Computed values

La4PtSn3 (Pmm2) was studied in DFT (r2SCAN), where its E_f equals -0.95 eV/atom.
Cs2HgPu3O12 (#12) was studied in DFT (r2SCAN), where its E_f equals -2.21 eV/atom.
Ti2Mn4Al3 (#164) was studied in DFT (r2SCAN), where its E_f equals -0.31 eV/atom.
La3Ga3Si (#44) was studied in DFT (r2SCAN), where its E_f equals -0.77 eV/atom.